crystal & system & method & remark & result \\
\hline
OH-terminated bixbyite Y₂O₃(111) with a bridging OH density of 3.1 nm⁻² & Cl atom (in Cl3Ti; bonded to Ti, and to 2 Y of the surface; one of 2 alike) of the adsorbed product of the step O-H* + TiCl4 → O-TiCl3* + HCl, surface concentration Γ = 0.52 nm⁻² & HSE06 ΔSCF on r²SCAN+rVV10 geometries & its lab check passed, but had no case like this; the product may have lower forms & Cl 2p3/2 core ionization energy (relative to the vacuum level of the surface with no adsorbate, calibrated using one experimental peak) 202.71 eV \\
amorphous oxide of In and Ga in the atomic ratio 1:2 & O atom (bonded to 1 In and 3 Ga; 3.00 Å from the defect) at interstitial H (charge +1; as a hydroxyl; nearest metals Ga at 2.4 Å, In at 2.8 Å, Ga at 2.8 Å, In at 3.0 Å and Ga at 3.1 Å) & r²SCAN & not checked against measurements; a learned potential made the glass; without the cell's charged background, about 0.2 eV higher per unit of positive charge; with the core hole its sign may differ & initial-state chemical shift of the O 1s binding energy from its mean in the defect-free film 0.26 eV; change in the atom's initial-state O 1s binding energy on introducing the defect 0.00 eV \\
HI(ads) → H(ads) + I(ads) on TaSi₂(101̄2) (Si termination) with 7.9 Si nm⁻² preadsorbed & surface cell area 1.53 nm² & rev-vdW-DF2 & this method missed its lab check on clean surfaces' barriers & activation energy (E_a) relative to the adsorbed reactant state 0.07 eV; E_TS − E(gas-phase reactant) -0.31 eV; change in apparent activation energy relative to the clean surface, both measured from the gas phase -0.02 eV \\
amorphous oxide of In and Ga in the atomic ratio 1:5 & O atom (neighbours Ga at 1.88 Å (which has 5 O), Ga at 1.88 Å (4 O), Ga at 2.06 Å (5 O)), quenched, defect-free, sample ID 5 & LAK ΔSCF on r²SCAN geometries & not checked against measurements; a learned potential made the glass & core-electron binding energy shift ΔCEBE of O 1s from the O mean in the defect-free film -0.26 eV \\